Calculated properties

Crystal  Case  Method  Remark  Shift of the onset of the O K-edge absorption (relative to the same atom without the defect) [eV]  Shift of the centroid of the O K-edge absorption (relative to the same atom without the defect) [eV]
amorphous In-Ga-O with In:Ga = 2:1  O atom (neighbours Ga at 1.92 Å (which has 6 O), Ga at 1.97 Å (5 O), In at 2.06 Å (5 O); 2.52 Å from the defect) at an O vacancy (charge 0; the missing O was bonded to 2 In and 1 Ga; nearest metals Ga at 1.5 Å, In at 1.9 Å, In at 2.4 Å, In at 3.2 Å and Ga at 3.3 Å)  r2SCAN with a full core hole  such values missed their lab check; a learned potential made the glass  -0.25  -0.18
amorphous InGaZnO₄ with a low mass density of 4.75 g cm⁻³  O atom (neighbours Ga at 1.83 Å (which has 3 O), In at 2.03 Å (5 O), Zn at 2.10 Å (4 O); 3.14 Å from the defect) at an O vacancy (charge 0; the missing O was bonded to 1 In, 1 Ga and 1 Zn; nearest metals In at 1.6 Å, Ga at 1.7 Å, Zn at 1.8 Å, In at 3.7 Å and Zn at 4.0 Å)  r2SCAN with half a core hole  such values missed their lab check; a learned potential made the glass  -0.75  0.00